Simulation summary

With PBEsol, we obtain for orthorhombic Ti5Si4(101) (Pnma) a surface energy γ of 2.2 J/m2.
Calculations on tetragonal RbPt4Ga4(100) (I4/m) with r2SCAN (remark: perhaps lowered by a distortion) yield a surface energy γ of 0.6 J/m2.
With r2SCAN, we obtain for the (11-1) surface of Mn5Ga (C2/m) a surface energy γ of 1.7 J/m2.
With r2SCAN, we obtain for cubic MgHf3N4(100) (Pm-3m) a surface energy γ of 1.6 J/m2.
Calculations on tetragonal SmCuAl3(112) (I4mm) with r2SCAN yield a surface energy γ of 1.4 J/m2.
Calculations on tetragonal Fe3CoAl4(103) (P4/mmm) with r2SCAN yield a surface energy γ of 2.2 J/m2.
Calculations on orthorhombic C2N2(102) (Pbca) with r2SCAN yield a surface energy γ of 0.1 J/m2.
Calculations on tetragonal ZrAu(211) (P4/mmm) with r²SCAN+rVV10 yield a surface energy γ of 1.8 J/m2.